Calculated properties

| Formula | Space group | Case | measured | Functional | Remark | Ionization energy [eV] |
|---|---|---|---|---|---|---|
| BaNiTeO6 | P312 | (0001) surface, no spin | - | r2SCAN+rVV10 | - | 3.62 |
| BeNH(001) slab | P4/nmm | - | - | r2SCAN+rVV10 | - | 4.22 |
| demicheleite-(I) (BiSI) | - | (101) surface plane | BiSI (Pnma): ionisation energy 6.1 eV (approximate, BiOI contamination on sample surface) | r2SCAN+rVV10 | - | 6.31 |
| ZrTeSe(10-1) slab | C2/m | - | - | r2SCAN+rVV10 | - | 5.41 |
| orthorhombic KNbO3(100) slab | - | - | - | r2SCAN+rVV10 | - | 4.89 |
| SrV2O6(20-1) slab | C2/m | - | - | r2SCAN+rVV10 | - | 8.46 |
| NaInSi2O6(11-1) slab | C2/c | - | - | r2SCAN+rVV10 | - | 6.53 |
| CaPb(OH)4(011) slab | P2/m | - | - | r2SCAN+rVV10 | - | 4.63 |
| TiSi2N4(0001) slab | P63/mmc | - | - | r2SCAN+rVV10 | - | 7.19 |
| Sr-hardystonite (Sr2ZnSi2O7) | - | (001) surface plane | - | r2SCAN meta-GGA | - | 3.05 |
| PbCdBr3(0001) slab | P-3m1 | - | - | r2SCAN+rVV10 | - | 6.35 |
| Nd4N2Se3(20-1) slab | C2/m | - | - | r2SCAN meta-GGA | 4f levels left out | 5.20 |